Calculated properties

According to PET-OMat-S (machine-learned potential), InGaAl4Sb6 in P3m1 has an elastic constant C44 of 22.82 GPa.